DFT results

Task: estimate the DFT (PBEsol) result for trigonal PtTeSe in No. 156.
Answer: electrical resistivity anisotropy ratio (max/min) 1.24, electron-phonon resistivity at room temperature along the direction of highest conductivity 20.97 uOhm cm and resistivity of a square wire of width 8 nm at room temperature 46.5 uOhm cm

Task: estimate the DFT (PBEsol) result for orthorhombic Li₂HgBr₄ in No. 31.
Answer: lowest eigenvalue of the piezoelectric strain tensor d_3jk (field along polar axis 3) -20.9 pC/N, highest piezoelectric coupling k² for thickness-shear vibration 11.0 %, largest thin-film transverse piezoelectric coefficient e31,f 0.28 C m⁻² and (e31,f²/ε)_max 1.2 GPa

Q: What does r2SCAN meta-GGA give for rhombohedral LiMg₄BiSb₂ in No. 166?
A: The E_f is -0.50 eV/atom.

Task: estimate the r2SCAN meta-GGA result for tetragonal ordered Zr₀.₇₅Ti₀.₂₅O₂ in No. 121.
Answer: ε_s 38.5

Q: What does r2SCAN with spin-orbit coupling give for Ba2SnBi2 in Imm2?
A: The Fermi-surface-averaged spin splitting in r²SCAN is 114 meV.

Task: estimate the r2SCAN meta-GGA result for CsHfF5 in P4/m.
Answer: electronic dielectric constant 2.07

Task: estimate the r2SCAN meta-GGA result for tetragonal Nb₅GaSn₂ in No. 140.
Answer: E_f -0.31 eV/atom

Q: What does vdW-DF-cx give for tetragonal CsInBr₂ in No. 123?
A: The magnetic moment per atom is 0.00 Bohr magnetons per atom.

Q: What does HSE06 hybrid DFT give for SnClF in Pnma?
A: The theoretical minimum direct band gap is 4.28 eV.

Q: What does HSE06 hybrid DFT give for Sn3SF4 in R3?
A: The theoretical minimum direct band gap is 2.82 eV.

Q: What does r2SCAN meta-GGA give for NaScS2 in R-3m?
A: The ρ_calc is 2.73 g cm⁻³, the energy above the convex hull of competing phases is -168 meV per atom and the cohesive energy (E_coh) is 4.77 eV/atom.

Q: What does DFT (PBEsol) give for LiGe2N3 in Cmc21?
A: The maximum eigenvalue of the hole effective-mass tensor is 6.94 m_0, the valence-band DOS effective mass is 3.99 m_0, the VB1–VB2 splitting at the VBM is 0.06 eV and the minimum splitting between the top two valence bands near the VBM is 0.00 eV.

Task: estimate the r2SCAN meta-GGA result for LiAl7 in P4/mmm.
Answer: 300 K resistivity of 8-nm-wide square nanowires calculated with the r²SCAN functional 7.0 uOhm cm

Task: estimate the r2SCAN, of the electrons alone result for LiSbTeO6 in P312.
Answer: refr. index 1.836 and birefringence 0.257

Q: What does DFT (PBEsol) give for Ti2GaN in P63/mmc?
A: The logarithmic average phonon frequency ω_log is 28.5 meV and the twice the first moment of the Eliashberg function α²F(ω) is 376 meV².

Q: What does r2SCAN meta-GGA give for rhombohedral V₃Re₃OsSi in No. 166?
A: The ρ_calc is 14.31 g cm⁻³, the energy above the convex hull of competing phases is 27 meV per atom, the cohesive energy (E_coh) is 6.59 eV/atom and the Fermi-level density of states is 0.33 per eV per atom.

Q: What does DD-r2SCANH with spin-orbit coupling give for rhombohedral Lu₂CBr₂ in No. 166?
A: The offset of the lowest direct gap above the band gap computed with DD-r²SCANH is 0.23 eV.

Q: What does phonons alone in r2SCAN, at 300 K give for LiMgHg2 in P4/mmm?
A: The electron MFP at room temperature from r²SCAN is 11.3 nm.

Task: estimate the DFT (PBE) result for tetragonal HgSn₄Se₄ in No. 121.
Answer: E_f -0.36 eV/atom

Task: estimate the r2SCAN meta-GGA result for orthorhombic K₂AuAs in No. 63.
Answer: ε_elec from r2SCAN 6.62

Task: estimate the r2SCAN+rVV10 result for monoclinic Tl₂LaI₅ in No. 11.
Answer: closest approach in energy of the next band to the lowest conduction band in the vicinity of the CBM 0.00 eV, minimum splitting between the top two valence bands near the VBM 0.00 eV, energy of the lowest opposite-spin conduction state above the conduction band minimum 0.00 eV and magnitude of the exchange splitting of the valence band edge 0.00 eV

Q: What does HSE06 hybrid DFT give for tetragonal rhenium nitride tetrachloride (ReNCl₄) in No. 79?
A: The theoretical minimum direct band gap is 2.04 eV.

Task: estimate the r2SCAN meta-GGA result for orthorhombic Hg₂GeS₄ in No. 31.
Answer: E_f -0.30 eV/atom

Q: What does r2SCAN+rVV10 give for ZrCl4 in P2/c?
A: The ρ_calc is 2.85 g cm⁻³, the energy above the convex hull of competing phases is -436 meV per atom and the cohesive energy (E_coh) is 4.41 eV/atom.
In experiments on ZrCl4 (P2/c), the density is 2.8 g/cm³ (specific gravity) and the cohesive energy is 4.28 eV per atom (heats of formation).